Within r²SCAN + Boltzmann transport with a constant relaxation time, AuCu3-type YPt₃ (crystal structure from r2SCAN) (remark: this method missed its lab check on Hall coefficients for a constant mean free path) is found to have an ordinary weak-field Hall coefficient at 295 K (negative if electron-like) of 2.21 ×10⁻¹⁰ m³/C. Iridium at a substitutional site (IrC) in carbon in Fd3̄m, no. 227 was studied in r²SCAN with HSE06 band edges, where its highest stable charge equals 1 e and its lowest stable charge equals -1 e. A surface Ni atom (bonded to 6 Al and 4 Ni, and to C of the adsorbate; level with the adsorbate-free surface's top heavy atom) beside intact adsorbed CO on bare NiAl(110) (coverage 1.08 per nm²) was studied in r²SCAN+rVV10, where its shortest bond length Ni-Al equals 2.52 Å, its longest bond length Ni-Al equals 2.54 Å, its shortest bond length Ni-Ni equals 2.90 Å, its longest bond length Ni-Ni equals 2.92 Å and its bond length Ni-C (to the adsorbate) equals 1.75 Å. Within B3LYP-D4/C-PCM with no outer waters, [SnCl(OH)(H₂O)₂] (solvent: water) (seesaw, S = 0) is found to have a bond length from Sn to Cl of 2.535 Å, a bond length from Sn to hydroxide of 2.090 Å, a shortest bond length from Sn to water of 2.596 Å and a longest bond length from Sn to water of 2.601 Å. An In atom (bonded to 5 O at 2.06 to 2.29 Å) in In-Ga-Zn oxide (amorphous, 2:1:1 metal atomic ratio) (pristine, quenched model 5) was studied in r2SCAN (remark: such values missed their lab check, which had only other elements; a learned potential made the glass), where its quadrupole coupling C_Q of ¹¹⁵In equals -203 MHz and its field-gradient asymmetry η equals 0.33. Within r²SCAN+rVV10//rev-vdW-DF2, the reaction SiH3SiH2* → SiH3* + SiH2* on Si-terminated hexagonal MoSi2(10-11) (remark: not checked against measurements; a bond is so stretched that an adsorbate may be little more than its pieces) is found to have a reaction energy (each species adsorbed separately) of -0.65 eV. A Ru atom (in O3Ru; bonded to 3 O, and to Rh of the surface) of reacted RuO4 (split into O3Ru (on Rh) and O (on Rh)) on uncovered (111) face of rhodium (surface coverage 1.01 nm⁻²) was studied in RPBE ΔSCF on r²SCAN+rVV10 geometries (remark: not checked against measurements; other products may be lower; less sure for a transition metal in a compound), where its core-level Ru 3d5/2 binding-energy shift (relative to Ru bonded to 4 O in gaseous RuO4, after adding the adsorbate-free surface's work function) equals -8.14 eV. Within transition-state theory on rev-vdW-DF2//r²SCAN+rVV10, MoO2Cl2 adsorbed on a full inhibitor layer of aniline (bound by aniline + OH* → C6H6N* + H2O; 2.7 per nm²), less one molecule per cell, on amorphous MoO₃ with an OH density of 4.1 nm⁻², as a model of native Mo oxide (1.46 nm² surface unit cell, gas-phase pressure of 10 Pa) (remark: not checked against measurements; a structure isn't fully relaxed; one patch of a glass that a learned potential made; with estimated vibrations) is found to have a log10 of the equilibrium fractional coverage by the intact molecule, ignoring reactions (400 °C) of -6.6.